Simulation summary

gaseous VCl3(OtBu), name: (tert-butoxo)trichlorovanadium by ωB97M-V//ωB97X-D3(BJ) (remark: not checked against measurements) => IE_ad 8.48 eV, VEA 2.77 eV, AEA 3.45 eV
gaseous Pt(C2H4)(CO)3, name: tricarbonyl(ethylene)platinum by G0W0@ωB97X-D3(BJ)//ωB97X-D3(BJ) (remark: not checked against measurements) => electron binding energy of occupied level 1, numbered downward from the highest with degenerate levels taken together 8.4 eV, electron binding energy of occupied level 2, numbered downward from the highest with degenerate levels taken together 8.8 eV, electron binding energy of occupied level 3, numbered downward from the highest with degenerate levels taken together 10.8 eV, electron binding energy of occupied level 4, numbered downward from the highest with degenerate levels taken together 12.1 eV, electron binding energy of occupied level 5, numbered downward from the highest with degenerate levels taken together 13.5 eV, electron binding energy of occupied level 6, numbered downward from the highest with degenerate levels taken together 15.2 eV
a-InZnO (In:Zn = 1:2), O atom (bonded to 2 In and 2 Zn; 3.74 Å from the defect) at an O vacancy holding two H (charge +2; as one H on metal and a hydroxyl; the missing O was bonded to 1 In and 3 Zn; nearest metals Zn at 1.9 Å, Zn at 2.0 Å, In at 2.2 Å, Zn at 2.2 Å and Zn at 2.8 Å) by r²SCAN (remark: not checked against measurements; a learned potential made the glass; without the cell's charged background, about 0.2 eV higher per unit of positive charge; with the core hole its sign may differ) => O 1s binding energy shift in the initial-state approximation, relative to the O mean in the pristine film 0.11 eV, defect-induced initial-state shift in the O 1s binding energy of the same atom 0.14 eV
AlN, Pd incorporated on the Al sublattice, charge 0, spin 3/2, about C3v symmetry, nucleus: Al with 4 N at 1.87 to 1.90 Å, 3.11 Å from the atom with the most spin, mean of 3 alike by r2SCAN on HSE06 geometries (remark: the isotropic part lacks core polarization) => ²⁷Al isotropic hyperfine coupling constant -0.96 MHz, ²⁷Al anisotropic hyperfine constant b (A∥ = a + 2b) 0.45 MHz
clean rutile TiO$_{2}$ (110) surface, ordered monolayer of the carboxylic acid C5H10O2 (R-COOH → RCOO* + H*, R = butyl, H* on a surface anion), 2.61 molecules/nm², 1 per cell by r2SCAN+rVV10 on rev-vdW-DF2 geometries (remark: this kind of calculation missed its lab check; sensitive to the slab's thickness; such changes were mostly too negative) => coating-induced vacuum level shift without band bending -1.42 eV
Mn_Si at the coincidence interface of B20 CoSi(001) with O-terminated α-quartz SiO$_{2}$(0001), solute on the most compressed Si site, one per 1.54 nm², 8:7 cell match, 0° rotation, SiO$_{2}$ strain 2.9% and 1.8% by r²SCAN (remark: not checked against measurements; an idealized interface, with no sites tried inside the SiO2; the partner has distorted; r2SCAN probably overstates its magnetism; the host has moments that may be an artifact; the interface was relaxed in a higher electronic state) => impurity segregation energy with respect to a substitutional lattice site in bulk CoSi (negative if bound) 0.05 eV
a-InGaO (In:Ga = 1:1), O atom (bonded to 3 In and 1 Ga; 2.33 Å from the defect) at an O vacancy holding one H (charge -1; as H on metal; the missing O was bonded to 3 In and 1 Ga; nearest metals Ga at 1.7 Å, In at 2.0 Å, In at 2.4 Å, In at 2.7 Å and In at 2.9 Å) by r²SCAN (remark: not checked against measurements; a learned potential made the glass; the structure isn't a minimum in HSE06; it may ionize in a larger cell; metals trap two of the electrons, and in HSE06 such forms are almost never as stable as charge +1; without the cell's charged background, about 0.2 eV higher per unit of positive charge; with the core hole its sign may differ) => O 1s binding energy shift in the initial-state approximation, relative to the O mean in the pristine film 0.50 eV, defect-induced initial-state shift in the O 1s binding energy of the same atom 0.01 eV
vapor-phase SiHCl insertion into a bond of SiH$_{3}$N(CH$_{3}$)$_{2}$ producing CH$_{3}$N(CH$_{3}$)SiH$_{2}$SiH$_{2}$Cl by PW6B95-D3(BJ)//ωB97X-D3(BJ) => enthalpy change from reactants to products at 298 K -185.8 kJ/mol